Calculated properties

With HSE, we obtain for the (0001) surface plane of copper silicide (Cu<sub>3</sub>Si) [P6<sub>3</sub>/mmc] (thickness t = 4.1 Å) a calculated bandgap of 0.00 eV.
Calculations on a Mg-for-Sc substitution in strontium scandium antimonide (SrScSb) [P4/nmm] (1 of 8 replaced) with HSE yield a substitutional energy of 0.82 eV.
With r²SCAN, we obtain for yttrium cobalt tin germanide (YCo<sub>4</sub>Sn<sub>2</sub>Ge<sub>4</sub>) [I-42m] a calculated bandgap of 0.00 eV.
With PBEsol+U, we obtain for a Ca-for-Mg substitution in magnesium vanadium oxide (MgVO<sub>2</sub>) [I4<sub>1</sub>/amd] (1 of 8 replaced) a net magnetic moment of the simulation cell (spin only) of 0.000 μ_B and a largest on-site spin moment of 2.663 μ_B.